Calculated properties

Hg₃MgS₂Se₂ (space group Cm, no. 8); PET-OMAD-S (machine-learned potential); formation enthalpy -0.5 eV/atom
CoCuNi₆ (space group P4/mmm, no. 123); r2SCAN meta-GGA (remark: doubtful: it includes the strain energy of another functional's geometry); formation enthalpy 0.0 eV/atom